## a-InGaZnO4 model prepared by cooling at 3 K/ps, O atom (bonded to 1 In and 2 Zn at 1.90 to 2.09 Å), defect-free quenched configuration #7
r2SCAN meta-GGA results
remark: such values missed their lab check; a learned potential made the glass; the sign means little, as η is near 1
¹⁷O quadrupole coupling constant (C_Q): 4.31 MHz
quadrupolar asymmetry parameter ηQ: 0.97